Calculations on AlO6SbSr2 [No. 148] with r2SCAN yield a calculated band gap of 3.19 eV.
As measured, HgSe (F-43m) has a band gap of 0.0 eV (zero-gap material). With r2SCAN+D4, we obtain for cinnabar-type mercuric selenide [No. 152] a calculated band gap of 1.17 eV.
Calculations on F3OPa [No. 15] with r2SCAN yield a calculated band gap of 3.75 eV.
Experimentally, P (A17, Cmce) has a band gap of 0.3 eV. With HSE06, we obtain for A7 P [R-3m] a calculated band gap of 0.00 eV.
Calculations on CdFeInS4 [No. 156] with r2SCAN yield a calculated band gap of 0.58 eV.
Calculations on CrNa2O3 [No. 70] with r2SCAN+U yield a calculated band gap of 0.97 eV.
Calculations on CaNaO6V2 [No. 12] with r2SCAN yield a calculated band gap of 0.00 eV.
With r2SCAN, we obtain for Cs3Sr2Cl7 [I4/mmm] a calculated band gap of 5.63 eV.
Calculations on F4MnRb [No. 127] with PBE yield a calculated band gap of 0.87 eV.
With r2SCAN, we obtain for AsKSe2 [No. 9] a calculated band gap of 1.89 eV.
Calculations on PbBiO2I2 [P4/mmm] with HSE06 yield a calculated band gap of 0.97 eV.
Calculations on Fe3SiTa2 [No. 194] with r2SCAN yield a calculated band gap of 0.00 eV.
Calculations on PtSe4SnTl2 [No. 140] with HSE06 yield a calculated band gap of 0.70 eV.
Calculations on Au3CO5 [No. 2] with HSE06 yield a calculated band gap of 1.60 eV.
Calculations on AcO4V [No. 141] with r2SCAN+U yield a calculated band gap of 3.56 eV.
Calculations on HgCdB4O8 [P-4] with r2SCAN yield a calculated band gap of 2.93 eV.
With r2SCANh, we obtain for BiCaLi [No. 216] a calculated band gap of 2.18 eV.
Calculations on RbLuHf2O6 [Pmc21] with HSE06 yield a calculated band gap of 5.98 eV.
Calculations on CuFMnP2Sr2 [No. 59] with r2SCAN yield a calculated band gap of 0.00 eV.
Calculations on CaMnSi2O6 [C2] with r2SCAN+U yield a calculated band gap of 3.59 eV.
With PBE, we obtain for IrLiSbSc [No. 216] a calculated band gap of 0.66 eV.
Calculations on PbPoS3 [No. 62] with HSE06 yield a calculated band gap of 1.24 eV.
Calculations on Co2F7K [No. 139] with r2SCAN+U yield a calculated band gap of 2.85 eV.
Calculations on AsCoTi [No. 189] with r2SCAN yield a calculated band gap of 0.00 eV.
With an optimally tuned hybrid with spin-orbit coupling, we obtain for ClLaTe [No. 129] a calculated band gap of 1.19 eV.
With r2SCAN, we obtain for B2FeMgNi2 [No. 171] (non-spin-polarized) a calculated band gap of 0.00 eV.
Calculations on MnNa2NiO4 [No. 74] with r2SCAN yield a calculated band gap of 0.85 eV.
Calculations on GaI6Rh [No. 43] with r2SCAN yield a calculated band gap of 1.48 eV.
With r2SCAN, we obtain for V2P [Pmmn] a calculated band gap of 0.00 eV.
Calculations on Cs2NiSe4 [No. 12] with HSE06 yield a calculated band gap of 1.73 eV.
Calculations on AgCuF3 [No. 140] with r2SCAN yield a calculated band gap of 1.01 eV.
Calculations on Na2LaBiTe4 [C2] with HSE06 with spin-orbit coupling yield a calculated band gap of 0.63 eV.